Simulation summary

Crystal & Symmetry & Method & Density of states within about 0.2 eV of the Fermi energy [states/eV per atom] & Free-carrier plasma energy averaged over all directions [eV] & ω_p (basal plane) [eV] & Bare c-axis plasma frequency ω_p,c [eV] & ρ_0λ averaged over transport directions [10⁻¹⁶ Ω m²] & Bulk resistivity × MFP, basal plane [10⁻¹⁶ Ω m²] \\
\hline
YPt2B2C & #139 & r2SCAN & 0.337 & 5.271 & 5.085 & 5.625 & 11.99 & 12.40 \\